r2SCAN predicts that Ge6Ho4Rh7 (No. 229) has an absorption cross section per unit volume of a small sphere in water from 400 to 700 nm of 13 μm²/μm³ and an absorption cross section per unit volume of a small sphere in water from 700 to 1350 nm of 4.1 μm²/μm³.
r2SCAN gives La3ZrN4 (Cmmm) a 5d-projected local density of states at the Fermi level per eV per lanthanum atom of 0.29, a 4f-projected local density of states at the Fermi level per eV per lanthanum atom of 0.047, a 4d-projected local density of states at the Fermi level per eV per zirconium atom of 0.23 and a 2p-projected local density of states at the Fermi level per eV per nitrogen atom of 0.063.
r2SCAN gives CsNbO(P2O7) (P21/c) a per-atom electron population of the occupied O(2p) states of 5.0 and an occupied O 2p band centre relative to the VBM of -2.57 eV.
r2SCAN+rVV10 gives ClIn2Te (No. 59) a width of the hyperbolic frequency range of 0.69 eV and a ⟨ε2^inter⟩ (800–2500 nm) of 2.0.
r2SCAN+rVV10 gives K4RaCl6 (Cmcm) a calculated energy band gap of 5.59 eV.
r2SCAN+rVV10 gives C6H6BNO4 (P21/c) an electron density-of-states effective mass of 7.8 mₑ, an effective density of states in the conduction band at 300 K of 5.4e+20 cm^-3, an energy separation between the two lowest conduction bands of 0.00 eV, an effective mass (holes) of 3.8 mₑ, a mh* (DOS) of 5.4 mₑ and a 300 K effective density of valence-band states NV of 3.2e+20 cm^-3.
r2SCAN predicts that O12Os3Rb2Ta (No. 166) has a net magnetization of 0.00 μB/atom.
r2SCAN shifted to the HSE06 gap + SOC predicts that At6Cs2LiSc (No. 225) has an α_direct at λ = 589 nm of 0.00 per μm and a limiting efficiency of a 0.5-micrometre-thick solar cell based on the direct absorption spectrum of 15.2 %.